diamond cubic Si (space group Fd-3m), Fe on Si's site, charge +1, spin 3/2, about Cs symmetry, nucleus: Si with 4 Si at 2.35 to 2.38 Å, 3.92 Å from the atom with the most spin by DD-PBE0 on HSE06 geometries (remark: not fully relaxed; may be spin-contaminated; not a gapped ground state in this method; sensitive to the k-mesh) → net unpaired spin inside the atomic Voronoi polyhedron 0.012 electrons
4H-CSi, nearest-neighbor V_{C}–F_{C} pair, 4H polytype, charge +2, spin 1/2, on the quasi-cubic site of C and the quasi-cubic site of C, about C1 symmetry, nucleus: Si with 4 C at 1.88 to 1.89 Å, 6.26 Å from the atom with the most spin by r2SCAN on HSE06 geometries → net unpaired spin inside the atomic Voronoi polyhedron 0.014 electrons
m-HfO₂, Hfᵢ, charge -1, spin 1/2, about C1 symmetry, nucleus: Hf with 7 O at 2.03 to 2.27 Å, 5.09 Å from the atom with the most spin by r2SCAN on HSE06 geometries → net unpaired spin inside the atomic Voronoi polyhedron 0.010 electrons
quartz (O₂Si) (space group P3₂21), nearest-neighbor Ge_{Si}–C_{Si} pair, charge +1, spin 1/2, about C1 symmetry, nucleus: Si with 4 O at 1.61 to 1.62 Å, 3.49 Å from the atom with the most spin by PBEsol on HSE06 geometries → net unpaired spin inside the atomic Voronoi polyhedron 0.000 electrons
beta-N₄Si₃, nearest-neighbor V_{N}–B_{Si} pair, charge -1, spin 1/2, on the N site with 3 Si at a mean 1.73 Å, about Cs symmetry, nucleus: Si with 3 N at 1.81 to 1.83 Å, with the most spin, mean of 2 alike by r2SCAN on HSE06 geometries (remark: this charge is never the stable one) → net unpaired spin inside the atomic Voronoi polyhedron 0.303 electrons
wurtzite AlN (space group P6₃mc), P_{Al}, charge -1, spin 1/2, about Cs symmetry, nucleus: P with 2 N at 1.77 Å, part of the defect and with the most spin by PBEsol on HSE06 geometries (remark: this charge is never the stable one) → net unpaired spin inside the atomic Voronoi polyhedron 0.461 electrons